| compound | space group | functional | remark | Ta3MnRu2–Mo3MnRu2 mixing energy (P4/mmm endmembers as reference) [meV/atom] |
|---|---|---|---|---|
| tetragonal TaMo2MnRu2 | I4/mmm, tetragonal | DFT (PBEsol) | doubtful: the cell and its end members may not have kept one structure | 47.62 |